Computed values

## 4H-SiC [P63mc], Sc on C's site, 4H polytype, hexagonal (h) C site, charge +3, 2 unpaired electrons, Sc relaxed off the site, like an interstitial beside a vacancy
r2SCAN + T-matrix results
remark: not checked against measurements; the defect's scattering is probably a little low; a charged defect's resonance can depend on the cell's size; leaves out scattering by the defect's spin or reorientation
lowest resonant phonon-scattering frequency (sharp or broad, from the scattering phase shifts): 4.7 THz

## cubic ZrN (zirconium(III) nitride) [Fm-3m], Ge_N defect
DFT-r2SCAN results
Bader charge of Ge: -1.73 e
magnetic moment of Ge: 0 μB
relaxation volume: 15.7 Å³
shortest Ge-Zr distance: 2.46 Å

## AlH2Cl* → AlHCl* + H* on Al/Cu-terminated θ-CuAl2(101)
harmonic transition-state theory on rev-vdW-DF2 results
remark: this method missed its lab check on barriers
log10 of the forward rate constant in s⁻¹ (200 °C): 11.5
log10 of the forward rate constant in s⁻¹ (300 °C): 11.8
log10 of the forward rate constant in s⁻¹ (400 °C): 12.0
log10 of the backward rate constant in s⁻¹ (300 °C, per site at unit coverages): 10.0
log10 of the reaction probability per collision from the gas (300 °C): 0.0

## GaSe-type Ga2SSe bilayer (upper layer S-Ga-Ga-Se, lower layer Se-Ga-Ga-S, from the bottom) sliding from AbbA BccB to AbbA CaaC stacking, stacking sequence read from the bottom up, capital letters denote anions
rev-vdW-DF2 results
remark: not checked against measurements; sensitive to the choice of valence shells
energy of a shear domain wall (Frenkel-Kontorova model): 0.707 eV/nm
energy of a tensile domain wall (Frenkel-Kontorova model): 1.135 eV/nm
width of a tensile domain wall (Frenkel-Kontorova model): 6.52 nm

## tetragonal NbAl3 (niobium trialuminide) [I4/mmm], V_Al–N complex, lowest-energy Al site, N coordinated by 3 Al and 2 Nb
DFT-r2SCAN results
shortest N-Al distance: 1.98 Å
shortest N-Nb distance: 2.02 Å
distance of N from the nearest ideal Al site (a vacated one): 1.90 Å

## GaAs (gallium monoarsenide), B_Ga–As_Ga complex, charge +2, atom: B with 4 As at 2.15 to 2.20 Å, part of the defect
PBEsol ΔSCF on r2SCAN geometries results
remark: such values missed their lab check, which had only other elements; one k-point can split like atoms by about 0.3 eV
core-level B 1s binding-energy shift (relative to B on Ga's site at charge 0): 0.48 eV

## the gas-phase ligand exchange MoCl5 + In(CH3)3 → Mo(CH3)Cl4 + In(CH3)2Cl
ωB97X-D3(BJ) results
reaction entropy at 298 K and 1 bar: -4.0 J/(mol K)
zero-point contribution to the reaction enthalpy: 4.2 kJ/mol

## amorphous InGaZnO4 (cooled at 3 K/ps), Zn atom (bonded to 4 O; 2.91 Å from the defect) (the lower in coupling of 2 such) at an O vacancy with one H 3.6 Å away (charge -1; as H on metal; the missing O was bonded to 2 In and 1 Zn; the metals nearest to the vacant site are Zn at 1.4 Å, Ga at 1.5 Å, In at 2.4 Å, Zn at 2.9 Å and Zn at 3.5 Å)
HSE06 on r2SCAN geometries results
remark: such values missed their lab check; a learned potential made the glass; metals trap two of the electrons, and in HSE06 such forms are almost never as stable as charge +1
quadrupole coupling C_Q of ⁶⁷Zn: 28.0 MHz

## surface reaction Si2H6(ads) → 2 SiH3(ads) on Ni/Si-terminated NiSi(111) with 1.7 CH2CHCH2 per nm² coadsorbed, in-plane cell area 1.16 nm²
harmonic transition-state theory on RPBE//rev-vdW-DF2 results
remark: the saddle has no imaginary mode on a rigid slab; the surface itself rearranges; an earlier saddle may be higher
log10 of the backward rate constant in s⁻¹ (300 °C, per site at unit coverages): -4.3
log10 of the reaction probability per collision from the gas (300 °C, if the layer doesn't block it): -10.7

## amorphous SiO2 terminated with 2.1 OSiMe3 and 2.1 OH per nm², C atom (in C11H20O2; bonded to 3 H and C; one of 6 alike) of reacted 2,2,6,6-tetramethyl-3,5-heptanedione (enol) (turned into C12H23O2 (with CH3 from the slab, on Si)), surface coverage 0.69 nm⁻²
r2SCAN ΔSCF on r2SCAN+rVV10 geometries results
remark: not checked against measurements; one small patch, and a learned potential made the glass; the surface is metastable, as it has a lower form; other products may be lower
core-level C 1s binding-energy shift (relative to C bonded to 3 H and C in gaseous Hthd, a mean over 6 such atoms): -0.99 eV
initial-state part of the C 1s shift (relative to C bonded to 3 H and C in gaseous Hthd, a mean over 6 such atoms): -0.50 eV
final-state (screening) part of the C 1s shift (relative to C bonded to 3 H and C in gaseous Hthd, a mean over 6 such atoms): -0.49 eV

## Si (elemental silicon), H_i–Pt_Si complex, lowest-energy configuration for each charge state
DFT-HSE06 results
remark: the spin is unsure
transition level above the valence band top at a hydrostatic volume change of -1.5% (0/-1): 0.686 eV
transition level above the valence band top at a hydrostatic volume change of +1.5% (0/-1): 0.697 eV
transition level above the valence band top at -2% biaxial strain in the (001) plane in the most favourable orientation (0/-1): 0.499 eV
transition level above the valence band top at -1% strain under uniaxial stress along [110] in the most favourable orientation (0/-1): 0.572 eV

## hydroxylated MgO(111), with 13.1 bridging OH per nm², band of the C-H stretch of CH3 bonded to N (the highest in wavenumber of 3 such; 3 modes per cell) at the reacting site after the step O-H* + Hf(NMe2)4 → O-Hf(NMe2)3* + HNMe2, 0.9 nm² cell
DFT-PBEsol results
remark: such values missed their lab check in r2SCAN+rVV10; the product may have lower forms
harmonic wavenumber (intensity-weighted mean): 2993 cm-1

## C on O's site with added H near the interface of amorphous HfO2 on amorphous InGaZnO4, 0.9 Å into the amorphous InGaZnO4 from interface 1
DFT-r2SCAN results
remark: one site in one model; one charge is only metastable; includes a wider rearrangement of the stack; the same calculation in HSE06 missed its lab check
transition level above valence band of amorphous InGaZnO4 (+1/0): 2.67 eV

## an O vacancy near the interface of amorphous La2O3 on amorphous SiO2, 6.0 Å into the amorphous SiO2 from interface 1, at a site bonded to 2 Si
DFT-HSE06 results
remark: one site in one model; one charge is only metastable; this method missed its lab check
transition level above valence band of amorphous La2O3 (+1/0): -0.07 eV
transition level below conduction band of amorphous La2O3 (+1/0): 4.79 eV
transition level above valence band of amorphous SiO2 (+1/0): 1.93 eV
transition level below conduction band of amorphous SiO2 (+1/0): 5.54 eV
transition level above valence band of amorphous La2O3 (0/-1): 6.29 eV
transition level below conduction band of amorphous La2O3 (0/-1): -1.56 eV

## S-doped InAlP2 (P4̅m2), 1.56% S_P, 3.4×10²⁰ cm⁻³, chemically ordered alloy, periodic neutral impurities, r2SCAN lattice of the undoped host, spin-orbit coupling neglected
DFT-r2SCAN results
remark: not checked against measurements
shift on doping of the lowest level into which the conduction band edge splits: -0.099 eV
spectral weight of the lowest level into which the conduction band edge splits: 37 %
shift on doping of the second-lowest level into which the conduction band edge splits: 0.003 eV
spectral weight of the second-lowest level into which the conduction band edge splits: 50 %
shift on doping of the third-lowest level into which the conduction band edge splits: 0.101 eV
spectral weight of the third-lowest level into which the conduction band edge splits: 12 %

## adsorbed Co monomer at a type-B step (triangular microfacet) on Pd(111)
transition-state theory on r2SCAN+rVV10 with PBEsol's prefactor results
remark: this method missed its lab check on barriers; the adatom is metastable, as it's lower once it enters or rearranges the surface; the slab's magnetism may be an artefact; the prefactor is assumed, and may be tenfold off; only a scale, as the barrier is under 3 kT
rate per path of descending the step by exchange (400 °C): 1.7e+11 s⁻¹

## AlN (aluminium nitride), S_N defect, charge 0, spin 1/2, about Cs symmetry, nucleus: N with 4 Al at 1.88 to 1.89 Å, 1.89 Å from the atom with the most spin
DD-PBE0 on HSE06 geometries results
isotropic ¹⁴N hyperfine coupling a: 25.1 MHz
axial ¹⁴N hyperfine coupling b (A∥ = a + 2b): 1.22 MHz
quadrupole coupling eQVzz/h of ¹⁴N: -0.36 MHz
net spin on the atom (in its Voronoi cell): 0.036 electrons

## a single In adatom at an A step (with a square microfacet) of Ru(0001)
transition-state theory on PBEsol results
remark: the same calculation in r2SCAN+rVV10 missed its lab check on barriers
rate per path of descending the step by a hop (25 °C): 1.8e+09 s⁻¹
rate per path of descending the step by a hop (100 °C): 6.3e+09 s⁻¹
rate per path of descending the step by a hop (250 °C): 2.6e+10 s⁻¹

## amorphous As2Se3 network, reaction As-As + HCl → As-Cl + H-As of one molecule with one As-As bond, at one typical 2.52 Å bond, attacked As bonded to 2 Se and 1 As, leaving As bonded to 2 Se and 1 As at 93° and 106° to the bond
transition-state theory on r2SCAN+rVV10 results
remark: not checked against measurements; a learned potential made the glass; other bonds change too; may be several orders of magnitude too high; the highest of 4 saddles; rough, as the saddle's unstable mode wasn't resolved; no tunnelling or back reaction
log10 of the rate constant in s⁻¹ (once the molecule is beside the bond, 25 °C): -16.4
log10 of the rate per bond in s⁻¹ (in equilibrium with the gas at 1 bar, 25 °C): -19.4

## zinc-blende Si0.5Ge0.5, O_i–Va_Ge complex, ordered alloy, total magnetic moment 0 μB for q = 0 and 1 μB for q = -1, metastable configuration for q = -1
DFT-HSE06 results
remark: from an extrapolated curve; such barriers missed their lab check, and real ones can be far lower
classical capture barrier from the configuration-coordinate curves (hole capture at charge -1): 0.95 eV

## the gas-phase dissociation Zr(OMe)4(NCMe) → Zr(OMe)4 + MeCN, NCMe: acetonitrile
B2GP-PLYP-D3(BJ)//ωB97X-D3(BJ) results
remark: not checked against measurements
bond dissociation energy at 0 K: 0.29 eV

## (0001) surface of β-Si3N4 with NH2 and NH coverages of 6.0 and 6.0 nm⁻², C atom (in a molecule with no bond to the surface; bonded to 2 H and 2 C) of intact adsorbed EtCOOH, surface coverage 0.67 nm⁻²
PBEsol ΔSCF on r2SCAN+rVV10 geometries results
remark: its lab check passed, but had no case like this
core-level C 1s binding energy (from the vacuum level of the adsorbate-free surface, calibrated to one measured line): 289.56 eV

## the reaction SiH3CH3* → CH3* + SiH3* on Co/Si-terminated CoSi(100) precovered with 13.7 Si per nm², 1.17 nm² cell
RPBE//rev-vdW-DF2 results
remark: the clean surface was searched harder than the layer; it binds differently on the clean surface; the clean surface's value is doubtful
energy of the transition state less that on the clean surface, both relative to the gas: 1.66 eV

## bare zinc-blende ZnS(110), C atom (bonded to 3 H and C) of intact adsorbed acetic acid, surface coverage 0.82 nm⁻²
r2SCAN ΔSCF on r2SCAN+rVV10 geometries results
remark: its lab check passed, but had no case like this
core-level C 1s binding energy (from the vacuum level of the adsorbate-free surface, calibrated to one measured line): 291.17 eV

## amorphous Ga-Zn oxide (Ga:Zn = 5:1), O atom (bonded to 3 Ga at 1.85 to 1.89 Å) (the 2nd highest in coupling of 4 such), defect-free, quenched sample 8
HSE06 on r2SCAN geometries results
remark: such values missed their lab check; a learned potential made the glass
quadrupole coupling C_Q of ¹⁷O: 5.99 MHz

## amorphous In-Ga-Zn-O (In:Ga:Zn = 2:3:1), Ga atom (bonded to 5 O; 2.35 Å from the defect) at interstitial H (charge -1; as a hydroxyl; nearest metals Ga at 2.3 Å, In at 2.7 Å, In at 2.8 Å, In at 3.1 Å and Ga at 3.2 Å)
DFT-r2SCAN results
remark: not checked against measurements; a learned potential made the glass; it may ionize in a larger cell; metals trap two of the electrons, and in HSE06 such forms are almost never as stable as charge +1; without the cell's charged background, about 0.2 eV higher per unit of positive charge; with the core hole its sign may differ
initial-state Ga 1s binding-energy shift (relative to its element's mean in the defect-free film): 0.58 eV
initial-state Ga 1s binding-energy shift (relative to the same atom without the defect): 0.36 eV

## gaseous C(OH)2, name: dihydroxocarbon
binary-encounter-Bethe (BEB) theory on G0W0 levels//ωB97X-D3(BJ) results
remark: this method missed its lab check
peak total electron-impact ionization cross section: 5.75 Å²

## amorphous In-Ga-Zn-O (In:Ga:Zn = 1:4:1), Ga atom (bonded to 4 O; 3.23 Å from the defect) at interstitial H (charge -1; as H on metal; nearest metals In at 1.8 Å, In at 3.0 Å, Ga at 3.1 Å, Ga at 3.2 Å and Ga at 3.2 Å)
HSE06 on r2SCAN geometries results
remark: such values missed their lab check; a learned potential made the glass; usually not the lowest form at this charge; includes a lasting rearrangement of the glass
quadrupole coupling C_Q of ⁷¹Ga: 24.3 MHz

## OH-terminated bixbyite In2O3(111) with a bridging OH density of 3.4 nm⁻², C atom (in C9H21O3Ti; bonded to 3 H and C; one of 6 alike) of the adsorbed product of the step O-H* + Ti(OiPr)4 → O-Ti(OiPr)3* + iPrOH, surface coverage 0.56 nm⁻²
r2SCAN on r2SCAN+rVV10 geometries results
remark: the product may have lower forms
Bader charge of C (ground state): 0.04 e
Bader charge of C (with the core hole, counting its charge): -1.09 e
adsorbate's gain of Bader electrons with the core hole (which overstates the charge transfer): 0.13
range of the initial-state C 1s shifts over the like atoms (highest less lowest): 0.50 eV

## NH2(ads) → NH(ads) + H(ads) on RuAl(110) with mixed Al/Ru termination
optB88-vdW//rev-vdW-DF2 results
remark: not checked against measurements
reaction energy (each species adsorbed separately): -0.57 eV

## 2-atom Sn cluster on single-layer hexagonal BN, most stable cluster geometry obtained, surface reaction not included
rev-vdW-DF2 results
remark: the same calculation in r2SCAN+rVV10 missed its lab check
binding energy per atom against isolated adatoms (positive if bound): 0.99 eV
energy to detach one atom as an isolated adatom: 1.97 eV

## amorphous ternary oxide containing gallium and zinc in a mole ratio of 2 to 1, Zn atom (bonded to 5 O; to 6 O without the defect; 3.83 Å from the defect) at an O vacancy (charge 0; the missing O was bonded to 2 Ga and 2 Zn; nearest metals Zn at 2.1 Å, Ga at 2.2 Å, Ga at 2.2 Å, Zn at 2.3 Å and Ga at 3.5 Å)
LAK on r2SCAN geometries results
remark: such values missed their lab check; a learned potential made the glass
quadrupole coupling C_Q of ⁶⁷Zn: 19.9 MHz